crystal; system; theory; remark; surface deformation energy [eV]; adsorbate contribution to the deformation energy [eV]; interaction energy between the deformed adsorbate and the deformed surface [eV]; Ec^nl contribution to E_ads [eV]
octafluorocyclobutane adsorbed on α-cristobalite SiO2(101) with 2.4 OSiMe3 and 2.4 OH per nm²; coverage 0.61 per nm², intact; r2SCAN+rVV10; "distant slab atoms move, so it may depend on the cell's size; one of several forms of this termination"; 0.22; 0.01; -0.58; -0.49